Calculated properties

1. intermetallic YNiAl (No. 157): r2SCAN meta-GGA near-Fermi-level density of states (DOS, window half-width ≈ 0.4 eV) 0.680 states/eV per atom
2. Pd3Ni4Ge4Si (Fmm2): DFT (PBEsol) near-Fermi-level density of states (DOS, window half-width ≈ 0.4 eV) 0.418 states/eV per atom
3. TiVC₂ (titanium vanadium carbide) (No. 123), (110) face, film thickness 12.6 Å: DFT (PBE) (remark: doubtful: it includes the strain energy of another functional's geometry) surface energy σ 1.27 J/m²
4. ordered Mg₀.₅Zn₀.₅O (No. 160), (11-20) face, film thickness 8.2 Å: DFT (PBE) average nearest-neighbor distance 1.937 angstrom, film thickness t from the outermost nuclear positions 6.548 angstrom, shortest interatomic contact 1.864 angstrom
5. ordered Ga₀.₇₅Al₀.₂₅N (No. 6): HSE06@PBE computed Eg 3.48 eV; vs experimental value: Ga0.75Al0.25N (alloy): optical gap = 4.2 eV (film, nanostructure, 10 K, approximate absorption edge, waveguide layer in GaN quantum dot heterostructure, photoluminescence excitation)
6. silver copper sulfide (No. 63), (010) face, film thickness 10.1 Å: r2SCAN meta-GGA surface energy σ 0.44 J/m²
7. Cd4Te3Se (R3m), neutral Cd vacancy (site 2 of 2), under -3% of biaxial strain in the (111) plane, 32-atom cell: DFT-LDA mean outward displacement of first-shell atoms from the defect site -0.384 angstrom, max. displacement of host atoms 0.467 angstrom
8. InGa₅Se₆ (indium gallium selenide), ultrathin sheet: SevenNet-l3i5 (machine-learned potential) (remark: doubtful: the cell and its end members may not have kept one structure) ΔE_mix vs. isostructural 2D InSe and 2D GaSe 8.180 meV/atom
9. SnGeSe₃S (No. 6): optB88-vdW average volume per atom 24.3 Å³ per atom
10. TiVRuC (titanium vanadium ruthenium carbide) (No. 164), B_{C} (next to 6 Ti), 1 of 8 replaced: r²SCAN+SOC (remark: doubtful: it includes the strain energy of another functional's geometry) ΔE_sub 1.63 eV
11. ordered Hf₀.₅Ti₀.₅Te₅ (No. 38), ultrathin sheet, 2 monolayers: PBE+D3(BJ) cleaving energy 0.40 J/m²
12. AlCu (R-3m), (11-20) surface, 6.9 Å film: EAM (force field) surface energy σ 1.43 J/m²